{"formula": "KCa3Ni3Ru6P9", "sg": "Fmmm", "xc": "r2SCAN", "density [g/cm³]": 5.33, "energy above competing phases [meV/atom]": 27, "cohesive energy [eV/atom]": 4.93, "states at Fermi level [per eV per atom]": 0.39}
{"formula": "ScZrCu2As3", "sg": "R3m", "xc": "r2SCAN", "density [g/cm³]": 6.40, "energy above competing phases [meV/atom]": 7, "cohesive energy [eV/atom]": 4.59, "states at Fermi level [per eV per atom]": 0.15}
{"formula": "ordered NiGe0.75Si0.25", "sg": "P2_1/m", "xc": "r2SCAN+rVV10", "net magnetic moment [μB per atom]": 0.00}
{"formula": "ordered Cd0.8Zn0.2Te", "sg": "R3m", "xc": "r2SCAN+rVV10", "net magnetic moment [μB per atom]": 0.00}